Simulation summary

RPBE//rev-vdW-DF2 predicts that the loss of one H atom from adsorbed CHC(O)CHCO to the Ru(10-11) surface, leaving CC(O)CHCO* and H* has an activation barrier relative to the adsorbed reactant of 0.58 eV.
rev-vdW-DF2 predicts that the reaction MoH2(Cp)* → MoH2* + (Cp)* on Mo(111) (remark: this method missed its lab check) has an activation barrier relative to the adsorbed reactant of 0.86 eV.